First-principles data

amorphous Ge0.9Ta0.1O2.05 on GaN; r²SCAN (remark: a learned potential made the glass); density ρ of the insulating film: 3.858 g/cm³; insulator ε_∞: 2.632
P42/mnm GeO2(101) on I41/a SrMoO4(101); r2SCAN+rVV10 with HSE06 band edges; ΔE_v (film relative to the substrate): -0.24 eV; ΔE_c (film relative to the substrate): -1.68 eV
rhombohedral CuAlO2(01-12) on top of AgInSe2(110); r2SCAN+rVV10; ideal work of separation (W_sep): 0.71 J/m²; shortest film–substrate distance: 2.28 Å; interfacial dipole energy: -0.63 eV
amorphous Si0.6Zn0.4O1.6/GaN stack; r2SCAN with hybrid band edges (remark: a learned potential made the glass; this method failed a lab check: barrier for electrons); electron barrier height: 2.304 eV
TiIr3/4H-SiC(0001) interface; r²SCAN; interfacial energy: 1.19 J/m²
Fm-3m BaTe(100) on P63mc CdSe(10-10); r2SCAN+rVV10 with HSE06 band edges; ΔE_v (film relative to the substrate): 0.48 eV; ΔE_c (film relative to the substrate): 1.06 eV
Zr3Ge(110)/rhombohedral MoS2(0001) Schottky contact; r2SCAN+rVV10 with HSE06 band edges (remark: this method failed a lab check: a barrier's change between two metals on one substrate); Φ_Bn: 0.59 eV; Φ_Bp: 0.82 eV
K/GaN(000-1) interface; r²SCAN; interfacial energy: 2.21 J/m²
GdSi on Si(001), with segregated Ge; r2SCAN with HSE06 band edges (remark: this method failed its lab check; 4f levels left out); Φ_Bn: 0.32 eV; Φ_Bp: 0.79 eV
YScO3(001) on a KNbO3(010) substrate; r2SCAN+rVV10 with HSE06 band edges; ΔE_v (film relative to the substrate): 0.51 eV; ΔE_c (film relative to the substrate): 3.52 eV
Pnma LaCrO3(110) on Pnnm FeSe2(001); r2SCAN+rVV10; ideal work of separation (W_sep): 1.54 J/m²; shortest film–substrate distance: 1.94 Å; interfacial dipole energy: -1.07 eV
HfPt3/GaP(001) interface; r2SCAN with HSE06 band edges (remark: this method failed its lab check); Φ_Bn: 1.26 eV; Φ_Bp: 0.98 eV
Sn/AlGaN2(000-1) interface; r2SCAN with HSE06 band edges (remark: this method failed its lab check); Φ_Bn: 2.79 eV; Φ_Bp: 1.39 eV
Hf5Ge3 on GaN(0001); r²SCAN; interfacial energy: 1.18 J/m²
ZrGa/6H-SiC(000-1) interface; r2SCAN with HSE06 band edges (remark: this method failed its lab check); Φ_Bn: 1.74 eV; Φ_Bp: 1.17 eV
GdSi2/AlN(10-10) interface; r2SCAN with HSE06 band edges (remark: this method failed its lab check; 4f levels left out); Φ_Bn: 2.42 eV; Φ_Bp: 3.19 eV